DFT results

ordered In0.75Ga0.25Sb0.25P0.75 (R3m), biaxially strained by -1% in the (0001) plane by DFT-LDA -> a 8.216 angstrom, lattice parameter c 10.30 angstrom, crystallographic density D_x 5.200 g/cm³, mean nearest-neighbour distance 2.461 angstrom, shortest Sb–X distance (X in the first shell) 2.573 angstrom, longest Sb bond length in the first coordination shell 2.694 angstrom
ScTaGe4 (F222) by DFT (PBE) -> a 5.161 angstrom, lattice parameter b 8.830 angstrom, lattice parameter c 9.046 angstrom, crystallographic density D_x 8.321 g/cm³, mean nearest-neighbour distance 2.698 angstrom, shortest Sc–X distance (X in the first shell) 2.709 angstrom
CaGa2PbO6 (R-3), at p = 3 GPa by DFT (r2SCAN) -> a 5.284 angstrom, lattice parameter c 16.45 angstrom, crystallographic density D_x 6.045 g/cm³, mean nearest-neighbour distance 2.001 angstrom, avg. NN distance at the Pb site (6 neighbors) 2.169 angstrom
In2AlP3 (P3m1) by DFT (PBEsol) -> a 4.058 angstrom, lattice parameter c 9.952 angstrom, crystallographic density D_x 4.090 g/cm³, mean nearest-neighbour distance 2.449 angstrom